DFT results

r²SCAN predicts that Al₄B₂As₃Sb₃ in Cm, no. 8 has a unit-cell edge length a of 17.45 Å, a lattice parameter b of 3.955 Å, a unit-cell parameter c of 7.998 Å and a lattice parameter β (conventional cell) of 102.9 °.

r²SCAN gives SnAlPt₅ in P4/mmm, no. 123 a unit-cell edge length a of 4.003 Å and a unit-cell parameter c of 7.106 Å.

r²SCAN predicts that an Au atom occupying a Be lattice site in BeH₂O₂ in P2₁2₁2₁, no. 19 (1 in 8) has a unit-cell edge length a of 4.563 Å, a lattice parameter b of 4.906 Å, a unit-cell parameter c of 7.100 Å, an average of the 4 shortest interatomic distances from the doping site of 2.169 Å and a volumetric strain based on volume per atom of 9.296 %.

r²SCAN gives HfV₂MgO₆ in R3, no. 146 a unit-cell edge length a of 5.157 Å and a unit-cell parameter c of 13.94 Å.

r²SCAN predicts that CuPd₄Sr₂Si₃ in P4̄m2, no. 115 has a unit-cell edge length a of 4.315 Å and a unit-cell parameter c of 9.926 Å.

HSE06 gives a B atom occupying a Si lattice site (site 1 of 2) in delta′-SrSiO₃ in P2₁/c, no. 14 (1 in 8) a unit-cell edge length a of 7.477 Å, a lattice parameter b of 6.041 Å, a unit-cell parameter c of 13.49 Å, an average of the 4 shortest interatomic distances from the doping site of 1.473 Å and a volumetric strain based on volume per atom of -1.697 %.

r²SCAN predicts that Mg substituting for Cd (site 2 of 2) in CdTe in Pmmn (1 in 12) has a unit-cell edge length a of 4.620 Å, a lattice parameter b of 14.31 Å, a unit-cell parameter c of 6.904 Å, an average of the 4 shortest interatomic distances from the doping site of 2.813 Å and a volumetric strain based on volume per atom of -0.530 %.

HSE06 predicts that TiCdTl₂O₄ in I4̄, no. 82 has a unit-cell edge length a of 5.719 Å, a unit-cell parameter c of 9.174 Å, a mass per unit volume of 7.007 g cm⁻³, an average nearest-neighbor distance of 2.101 Å and a mean nearest-neighbour (NN) distance of thallium for a coordination number of 4 of 2.763 Å.

rVV10 predicts that an Er atom occupying an In lattice site in InSiTe₃ in P3̄1m, no. 162 (1 in 6) has a unit-cell edge length a of 7.236 Å, a unit-cell parameter c of 7.179 Å, an average of the 6 shortest interatomic distances from the doping site of 3.121 Å and a volumetric strain based on volume per atom of 0.699 %.

r²SCAN predicts that In₃Sc₁₀Te₃ in P6̄2m, no. 189 has a unit-cell edge length a of 8.441 Å and a unit-cell parameter c of 6.007 Å.

r²SCAN predicts that VTiW₂O₈ in P2/m, no. 10 (remark: not the ground state) has a unit-cell edge length a of 4.754 Å, a lattice parameter b of 2.864 Å and a unit-cell parameter c of 9.489 Å.

PBEsol predicts that a Fe atom occupying a Mo lattice site in scheelite-type MoBaO₄ in I4₁/a, no. 88 (1 in 4) has a unit-cell edge length a of 5.512 Å, a unit-cell parameter c of 12.74 Å, an average of the 4 shortest interatomic distances from the doping site of 1.648 Å and a volumetric strain based on volume per atom of -1.427 %.

r²SCAN gives CoIrSc₂ in Fm3̄m, no. 225 a unit-cell edge length a of 6.372 Å.

r²SCAN predicts that an In atom occupying a Hg lattice site in HgS in P4₂/mnm, no. 136 (1 in 16) has a unit-cell edge length a of 7.224 Å, a unit-cell parameter c of 4.233 Å, an average of the 4 shortest interatomic distances from the doping site of 2.507 Å and a volumetric strain based on volume per atom of 0.975 %.

r²SCAN predicts that Cd2MnHgTe4 in Pmm2 has a unit-cell edge length a of 4.602 Å, a lattice parameter b of 9.187 Å and a unit-cell parameter c of 6.492 Å.

r²SCAN predicts that RhIr₂ in P3̄m1, no. 164 has a unit-cell edge length a of 2.708 Å, a unit-cell parameter c of 6.633 Å, a mass per unit volume of 19.21 g cm⁻³, an average nearest-neighbor distance of 2.703 Å and a min. internuclear distance of 2.701 Å.